{"compound": "Zn3BeN2O", "space_group": "#123", "method": "HISS", "single-crystal elastic constant C44 [GPa]": 35.62, "Poisson's ratio from the Hill-averaged bulk and shear moduli": 0.370, "longitudinal sound velocity vl (polycrystalline) [km/s]": 6.238, "transverse elastic wave velocity in the polycrystal [km/s]": 2.832, "Debye temperature from elastic constants [K]": 440.9}
{"compound": "ordered Si0.125Ge0.875", "space_group": "#115", "method": "GFN1-xTB (tight binding)", "single-crystal elastic constant C44 [GPa]": 41.55, "Poisson's ratio from the Hill-averaged bulk and shear moduli": 0.285, "empirically estimated Vickers hardness [GPa]": 5.276, "longitudinal sound velocity vl (polycrystalline) [km/s]": 5.009, "transverse elastic wave velocity in the polycrystal [km/s]": 2.747, "Debye temperature from elastic constants [K]": 315.9}